With r2SCAN, we obtain for the (001) face of Li3MgNiO2F3 in P4/nmm, No. 129 a γ_surf of 0.5 J/m^2.

With HSE06, we obtain for BeB2 in F-43m a net magnetic moment μ of 0.0 μ_B/atom.

Calculations on CuZnS2 in R3m, No. 160 with r2SCAN, from the optical spectrum yield an intraband plasma frequency of 3.67 eV.

With r2SCAN, we obtain for the (001) surface of HfSn2S4 in Pnma a γ_surf of 0.2 J/m^2.

Calculations on Mg5SiAs2 in R-3m with HSE06 yield a computed minimum direct band gap of 1.42 eV.

With r2SCAN, we obtain for CaY6O6N2 in Fm-3m, No. 225 an E_f of -3.0 eV atom⁻¹.

Calculations on Be2ThB2O7 in Pmn21, No. 31 with HSE06 with spin-orbit coupling yield a computed band gap of 6.5 eV.

Calculations on PbSeS in Ima2, No. 46 with r2SCANh yield a computed band gap of 0.6 eV.

With r2SCAN+U, we obtain for Ba2VWO6 in Fm-3m an elastic shear modulus of 90 GPa and a tensile modulus of 223 GPa.

Calculations on cubic BAs (carriers: electrons) with PBEsol, with HSE06's band energies yield a μ_e (best axis, full e–ph matrix elements) of 1600 cm²/Vs, an electron weighted mobility μ_w (mobility × DOS mass^(3/2)) of 2100 cm²/Vs, an electron momentum scattering time of 270 fs, a magnitude of the Seebeck coefficient at an electron concentration of 10¹⁸ cm⁻³ in that model of 450 μV/K, an acoustic-phonon resistivity share ρ_ac/ρ for electrons (nearest 5%) of 75 % and an electron density-of-states effective mass (HSE06) of 1.18 mₑ.

With Boltzmann equation in PET-MAD, on a structure that the potential relaxed and DFT didn't, we obtain for CsInZrTe3 in P21/c (temperature: 300) an average lattice thermal conductivity at room temperature from the Boltzmann transport equation with a machine-learned potential of 0.39 W/m·K, a largest eigenvalue of the κ_l tensor at room temperature (MLIP + BTE) of 0.84 W/m·K, a Boltzmann-transport lattice thermal conductivity κ_l along the poorest-conducting direction at room temperature from a machine-learned force field of 0.15 W/m·K, a ratio of maximum to minimum directional lattice thermal conductivity at room temperature from the Boltzmann transport equation with a machine learning interatomic potential of 5.46, an average isotopically pure lattice thermal conductivity at room temperature (BTE, machine-learning potential) of 0.39 W/m·K and an average phonon linewidth-to-frequency ratio at room temperature from the Boltzmann transport equation with a machine-learned interatomic potential of 5.29 %.

Calculations on In2GaSiS3 in P-3m1, No. 164 with r2SCAN yield a computed Kane parameter E_p for the transition across the lowest direct bandgap of 2.33 eV.